Calculated properties

Q: What does MACE-MPA-0 (machine-learned potential) give for CuSiP2 (Ima2, #46)?
A: The lowest optical phonon at the zone centre (negative if imaginary) is 56.40 cm⁻¹.

Task: estimate the MACE-MPA-0 (machine-learned potential) result for CaPdP (P63/mmc, #194).
Answer: lowest optical phonon at the zone centre (negative if imaginary) 67.10 cm⁻¹